We ran r2SCAN meta-GGA on Be2Cd3STe4 (Imm2) (at 4 GPa) and found that its longest distance from Cd to its first shell of neighbours is 2.792 Å and its change in volume is -6.803 %.